## InAs (F-43m), in tension along [211], other stresses relaxed
DFT-PBEsol results
tensile Cauchy stress σ at a strain of 1%: 0.72 GPa
tensile Cauchy stress σ at a strain of 2.5%: 1.80 GPa
tensile Cauchy stress σ at a strain of 5%: 3.57 GPa
tensile Cauchy stress σ at a strain of 7.5%: 5.23 GPa
tensile Cauchy stress σ at a strain of 10%: 6.71 GPa
tensile Cauchy stress σ at a strain of 12.5%: 7.99 GPa

## TiN (Fm-3m), ordered alloy with Sc on 1 of 8 Ti sites, neutral Ti7ScN8 cell of symmetry Fm-3m, in tension along [100], other stresses relaxed
DFT-r2SCAN results
tensile Cauchy stress σ at a strain of 15%: 33.1 GPa
tensile Cauchy stress σ at a strain of 17.5%: 32.5 GPa
tensile Cauchy stress σ at a strain of 20%: 31.4 GPa

## quicklime (CaO) (Fm-3m, #225), under [110] uniaxial tensile stress
DFT-PBEsol results
remark: past the first instability in r2SCAN
tensile Cauchy stress σ at a strain of 17.5%: 21.6 GPa
tensile Cauchy stress σ at a strain of 20%: 22.8 GPa
tensile Cauchy stress σ at a strain of 22.5%: 23.7 GPa
tensile Cauchy stress σ at a strain of 25%: 24.2 GPa
tensile Cauchy stress σ at a strain of 27.5%: 24.5 GPa
tensile Cauchy stress σ at a strain of 30%: 24.5 GPa

## SiO2 (P41212), α-cristobalite structure, in tension along [100], other stresses relaxed
DFT-r2SCAN results
tensile Cauchy stress σ at a strain of 1%: 0.59 GPa
tensile Cauchy stress σ at a strain of 2.5%: 1.38 GPa
tensile Cauchy stress σ at a strain of 5%: 2.70 GPa
tensile Cauchy stress σ at a strain of 6.2%: 3.38 GPa
tensile Cauchy stress σ at a strain of 6.9%: 3.65 GPa
tensile Cauchy stress σ at a strain of 7.5%: 4.11 GPa

## Ru (P63/mmc), ordered alloy with Ni on 1 of 16 Ru sites, neutral Ru15Ni cell of symmetry P-6m2, in tension along [0001], other stresses relaxed
RPBE results
tensile Cauchy stress σ at a strain of 1%: 4.80 GPa
tensile Cauchy stress σ at a strain of 2.5%: 11.5 GPa
tensile Cauchy stress σ at a strain of 5%: 21.4 GPa
tensile Cauchy stress σ at a strain of 7.5%: 29.4 GPa
tensile Cauchy stress σ at a strain of 8.8%: 32.1 GPa
tensile Cauchy stress σ at a strain of 10%: 33.0 GPa

## scandium trialuminide (Al3Sc) (Pm-3m, #221), L1_2 phase, under uniaxial tensile stress along [221]
DFT-PBEsol results
tensile Cauchy stress σ at a strain of 1%: 1.79 GPa
tensile Cauchy stress σ at a strain of 2.5%: 4.19 GPa
tensile Cauchy stress σ at a strain of 5%: 7.37 GPa
tensile Cauchy stress σ at a strain of 7.5%: 9.51 GPa
tensile Cauchy stress σ at a strain of 10%: 10.4 GPa
tensile Cauchy stress σ at a strain of 12.5%: 10.9 GPa

## Ti2AlN (P63/mmc, #194), MAX phase, uniaxial tension along [2-1-10], all other stress components relaxed
DFT-r2SCAN results
tensile Cauchy stress σ at a strain of 1%: 2.94 GPa
tensile Cauchy stress σ at a strain of 2.5%: 7.02 GPa
tensile Cauchy stress σ at a strain of 5%: 12.9 GPa
tensile Cauchy stress σ at a strain of 7.5%: 17.5 GPa
tensile Cauchy stress σ at a strain of 10%: 21.3 GPa
tensile Cauchy stress σ at a strain of 12.5%: 24.7 GPa

## platinum cobalt oxide (PtCoO2) (R-3m, #166), delafossite structure, uniaxial tension along [10-10], all other stress components relaxed
DFT-r2SCAN results
tensile Cauchy stress σ at a strain of 15%: 34.4 GPa
tensile Cauchy stress σ at a strain of 17.5%: 36.7 GPa
tensile Cauchy stress σ at a strain of 20%: 37.7 GPa
tensile Cauchy stress σ at a strain of 22.5%: 37.2 GPa
tensile Cauchy stress σ at a strain of 25%: 35.6 GPa

## InP (F-43m), ordered alloy with Si on 1 of 8 In sites, neutral In7SiP8 cell of symmetry F-43m, in tension along [111], other stresses relaxed
DFT-r2SCAN results
tensile Cauchy stress σ at a strain of 1%: 0.72 GPa
tensile Cauchy stress σ at a strain of 2.5%: 1.90 GPa
tensile Cauchy stress σ at a strain of 5%: 4.13 GPa
tensile Cauchy stress σ at a strain of 7.5%: 6.30 GPa
tensile Cauchy stress σ at a strain of 10%: 8.33 GPa
tensile Cauchy stress σ at a strain of 12.5%: 10.0 GPa

## silicon carbide (SiC) (P63mc, #186), wurtzite phase, under uniaxial tensile stress in the [10-10] direction
DFT-r2SCAN results
tensile Cauchy stress σ at a strain of 15%: 53.7 GPa
tensile Cauchy stress σ at a strain of 17.5%: 55.4 GPa
tensile Cauchy stress σ at a strain of 20%: 54.0 GPa

## boron arsenide (BAs) (F-43m, #216), relaxed [100] tensile loading at a fixed hydrostatic pressure of 4 GPa, with the pressurized crystal as the stress and strain reference
DFT-PBEsol results
tensile Cauchy stress σ at a strain of 1%: 2.61 GPa
tensile Cauchy stress σ at a strain of 2.5%: 6.51 GPa
tensile Cauchy stress σ at a strain of 5%: 13.1 GPa
tensile Cauchy stress σ at a strain of 7.5%: 19.6 GPa
tensile Cauchy stress σ at a strain of 10%: 25.9 GPa
tensile Cauchy stress σ at a strain of 12.5%: 31.8 GPa

## palladium silicide (Pd2Si) (P-62m, #189), structure type Fe2P, tensile axis ∥ [2-1-10], other σ_ij = 0
RPBE results
tensile Cauchy stress σ at a strain of 1%: 0.84 GPa
tensile Cauchy stress σ at a strain of 2.5%: 1.87 GPa
tensile Cauchy stress σ at a strain of 5%: 3.19 GPa
tensile Cauchy stress σ at a strain of 7.5%: 4.19 GPa
tensile Cauchy stress σ at a strain of 10%: 5.01 GPa
tensile Cauchy stress σ at a strain of 12.5%: 5.79 GPa

## ruthenium monosilicide (RuSi) (Pm-3m, #221), uniaxial strain ⊥ (110), zero transverse strain
DFT-r2SCAN results
tensile Cauchy stress σ at a strain of 1.2%: 4.76 GPa
tensile Cauchy stress σ at a strain of 3%: 11.2 GPa
tensile Cauchy stress σ at a strain of 6%: 20.2 GPa

## zirconium disilicide (ZrSi2) (Cmcm, #63), C49 structure with c < a < b, stretched along [001], all other stresses fully relaxed
DFT-PBEsol results
tensile Cauchy stress σ at a strain of 1%: 2.43 GPa
tensile Cauchy stress σ at a strain of 2.5%: 5.93 GPa
tensile Cauchy stress σ at a strain of 5%: 10.9 GPa
tensile Cauchy stress σ at a strain of 7.5%: 14.6 GPa

## germanium (Ge) (Fd-3m, #227), ordered substitutional alloy with Be occupying 1/16 of the Ge sites, electrically neutral R3m cell of Ge15Be, tensile test along [111], fully relaxed apart from the imposed strain
RPBE results
tensile Cauchy stress σ at a strain of 15%: 11.0 GPa
tensile Cauchy stress σ at a strain of 17.5%: 11.8 GPa
tensile Cauchy stress σ at a strain of 20%: 12.1 GPa
tensile Cauchy stress σ at a strain of 22.5%: 12.0 GPa
tensile Cauchy stress σ at a strain of 25%: 5.12 GPa

## KTO (KTaO3) (Pm-3m, #221), cubic perovskite, uniaxial tensile stress along [110], all other stress components zero
DFT-r2SCAN results
remark: run without spin, though a magnetic state lies lower at the highest stress; past the first instability in r2SCAN
tensile Cauchy stress σ at a strain of 30%: 59.7 GPa
tensile Cauchy stress σ at a strain of 32.5%: 61.1 GPa
tensile Cauchy stress σ at a strain of 35%: 62.1 GPa
tensile Cauchy stress σ at a strain of 37.5%: 62.5 GPa
tensile Cauchy stress σ at a strain of 40%: 62.0 GPa
tensile Cauchy stress σ at a strain of 42.5%: 61.5 GPa